Computed values

r2SCANh gives Ag16Be7NiGe8S32 (C2, no. 5) (remark: the magnetic order is undecided) a magnetic moment per atom of 0.03 μB per atom.
r2SCAN+rVV10 predicts that a (001) slab of Zr2Al3 (Fdd2, no. 43) has an E_surf of 2.24 J/m2.
r2SCAN gives double perovskite Sr2AlSbO6 an E_f of -2.79 eV atom⁻¹.
r2SCAN predicts that FeNi5Al2 (Cmmm, no. 65) has a magnetic moment per atom of 0.52 μB per atom.
r2SCAN+rVV10 gives Tl2TeS4 (C2/m, no. 12) (remark: no self-trapped carrier was found) a self-trapping energy for holes of 0.00 eV.
r2SCAN+U gives In2V2O7 (Fd-3m, no. 227) a volume per atom of 10.8 Å³/atom.
HSE06 predicts that Bi3NbO7 (C2221) has a computed smallest direct gap of 3.14 eV.
r2SCAN gives V7Zn (R-3m, no. 166) a mass density of 6.55 g/cm^3, a ΔE vs. competing phases of 24 meV atom⁻¹, an E_coh of 4.27 eV atom⁻¹ and a total DOS at the Fermi energy of 0.95 per eV per atom.
HSE06+D3 predicts that CaPbI4 (C2/m, no. 12) has a magnetic moment per atom of 0.00 μB per atom.
r2SCAN+U gives CrV3O6 (P1, no. 1) (remark: the magnetic order is undecided) a maximum local moment m_max of 2.38 μB and a μ_0M_s of 0.00 T.
r2SCAN predicts that Ca2PtRhO6 (C2/m) has a rigidity modulus of 79 GPa and a modulus of elasticity in tension of 206 GPa.
the study of a defect (r2SCAN, against HSE06's band edges) gives O-site N (NO) in Li5TaO5 (C2/m, no. 12) a defect formation energy for a midgap Fermi level, minimized over the allowed atomic chemical potentials of 0.96 eV.
r2SCAN predicts that Rb3Au7 (Cmmm, no. 65) has a magnetic moment per atom of 0.00 μB per atom.
PBEsol predicts that a (100) slab of Ca2In (Pnma, no. 62) (remark: perhaps lowered by a distortion) has an E_surf of 0.72 J/m2.
r2SCAN gives α-strontium cyanamide a mass density of 3.18 g/cm^3, a ΔE vs. competing phases of -417 meV atom⁻¹ and an E_coh of 5.72 eV atom⁻¹.
r2SCAN+rVV10 predicts that a (115) slab of Ti2AlSi3 (Amm2, no. 38) has an E_surf of 2.01 J/m2.
r2SCAN+U gives Tl3MnO4 (P63, no. 173) a mass density of 7.25 g/cm^3 and a ΔE vs. competing phases of 54 meV atom⁻¹.
r2SCAN predicts that Zr2Zn2Al (Cmmm, no. 65) has an elongation of the crystal's equilibrium form of 1.09, a flatness of the crystal's equilibrium form of 1.07, an area fraction of the dominant facet family in the Wulff shape of 40 %, an area-averaged γ of the equilibrium crystal shape (ECS) of 1.724 J/m2, a formation energy at a particle size of 5 nm of -0.182 eV atom⁻¹ and a sphericity Ψ of the equilibrium particle shape of 0.94.
r2SCAN gives a dilute Cu solute in Co21Sn2B6 (Fm-3m) a ΔH_sol(Cu) of 0.11 eV, a Cu solution enthalpy at saturation of 0.11 eV, a ΔV per Cu atom of -0.3 Å³ and a heat of solution at saturation minus that from the element of 0.00 eV.
the study of a defect (r2SCAN, against HSE06's band edges, with one trapped carrier's self-interaction removed) predicts that Ca-site Na (NaCa) in Ca2LaAgF8 (I4/mmm, no. 139) has a defect formation energy for a midgap Fermi level, minimized over the allowed atomic chemical potentials of -1.54 eV.
HSEsol predicts that chalcopyrite ZnSiSb2 has a computed VBM–CBM gap of 1.16 eV.
r2SCAN+U gives Bi2CuO4 (P4/ncc) a magnetic moment per atom of 0.00 μB per atom.
r2SCAN predicts that beta-calcium pentafluoroaluminate has a bulk modulus B of 69 GPa.
G0W0 from r2SCAN gives LiGe3AsTe5 (R3m) a computed G0W0 band gap of 0.85 eV.